Calculated properties

| Compound | Space group | Case | Method | Remark | Result |
|---|---|---|---|---|---|
| tetragonal AgMg5Rh | P4/mmm | Ru_{Rh} center, 1 of 4 replaced | r2SCAN+rVV10 | - | energy of substitution 1.43 eV |
| monoclinic Al4AsIn4P7 | Pm | neutral V_{Al} center (site 4 of 4), supercell size: 32 atoms | LDA | - | calculated widest DOS gap near the Fermi level EF 0.860 eV; calculated energy of the lowest unoccupied state relative to the highest occupied state 0.000 eV |
| tetragonal La3N6W2 | I4/mmm | (101) slab, 11.7 Å thick film | r2SCAN+SOC | doubtful: it includes the strain energy of another functional's geometry | surface energy 1.33 J/m^2 |
| tetragonal Ir5Sc4Ti | P4/mmm | (101) slab, 12.2 Å thick film | PBEsol | - | surface energy 2.57 J/m^2 |